Q: What does LAK on r2SCAN geometries give for 3C-SiC:Bi (F-43m, 1.56% of C sites, [Bi] = 7.6×10²⁰ cm⁻³) (periodic array of neutral dopants, at the undoped r2SCAN lattice, no spin-orbit coupling) (remark: not checked against measurements)?
A: The spectral weight kept by the unfolded band (at the Fermi surface) is 68 %, the share of the band on Bi (at the Fermi surface) is 4.3 % and the share of the band on the replaced atom before doping (at the Fermi surface) is 0.4 %.

Task: estimate the r2SCAN on r2SCAN+rVV10 geometries result for 2H-MoSe2 (P63/mmc) with Re on 3.12% of the Mo sites (5.0×10²⁰ cm⁻³) (bulk layered crystal, periodic array of neutral dopants, at the undoped r2SCAN+rVV10 lattice, no spin-orbit coupling) (remark: not checked against measurements).
Answer: spectral weight kept by the unfolded band (at the Fermi surface) 74 %, share of the band on Re (at the Fermi surface) 12 % and share of the band on the replaced atom before doping (at the Fermi surface) 2.4 %

Q: What does LAK on r2SCAN geometries give for 3C-SiC (space group F-43m) doped with 1.8×10²¹ cm⁻³ Bi occupying 3.7% of the C sites (periodic array of neutral dopants, at the undoped r2SCAN lattice, no spin-orbit coupling) (remark: not checked against measurements)?
A: The spectral weight kept by the unfolded band (at the Fermi surface) is 67 %, the share of the band on Bi (at the Fermi surface) is 5.3 % and the share of the band on the replaced atom before doping (at the Fermi surface) is 1.1 %.

Q: What does TASK on r2SCAN geometries give for Si (Fd-3m) with Tl on 3.12% of the Si sites (1.5×10²¹ cm⁻³) (periodic array of neutral dopants, at the undoped r2SCAN lattice, no spin-orbit coupling) (remark: not checked against measurements)?
A: The spectral weight kept by the unfolded band (at the Fermi surface) is 60 %, the share of the band on Tl (at the Fermi surface) is 15 % and the share of the band on the replaced atom before doping (at the Fermi surface) is 3.1 %.

Task: estimate the r²SCAN result for tetragonal SnO2 (P42/mnm) with 6.25% of the Sn atoms replaced by W (1.7×10²¹ cm⁻³) (periodic array of neutral dopants, at the undoped r2SCAN lattice, no spin-orbit coupling) (remark: not checked against measurements; dopant states pin the Fermi level, so the carrier count is an estimate).
Answer: spectral weight kept by the unfolded band (conduction band, at the level that 0.5 electrons per dopant would reach) 80 %, share of the band on W (conduction band, at the level that 0.5 electrons per dopant would reach) 6.9 % and share of the band on the replaced atom before doping (conduction band, at the level that 0.5 electrons per dopant would reach) 3.3 %

Task: estimate the TASK on r2SCAN+rVV10 geometries result for 2H-WS2 (P63/mmc) with N on 2.08% of the S sites (7.7×10²⁰ cm⁻³) (bulk layered crystal, periodic array of neutral dopants, at the undoped r2SCAN+rVV10 lattice, no spin-orbit coupling) (remark: not checked against measurements).
Answer: spectral weight kept by the unfolded band (at the Fermi surface) 58 %, share of the band on N (at the Fermi surface) 10 % and share of the band on the replaced atom before doping (at the Fermi surface) 0.7 %